- Ti3MoCuNi [I4/mmm]: PBEsol+DMFT largest lasting moment of a d shell in the paramagnet 0.277 μB, largest instantaneous moment of a d shell 1.732 μB, mass enhancement of the quasiparticles 1.237
- HfZrRh<sub>4</sub> [#216]: PBEsol+DMFT largest lasting moment of a d shell in the paramagnet 0.067 μB, largest instantaneous moment of a d shell 1.261 μB, mass enhancement of the quasiparticles 1.091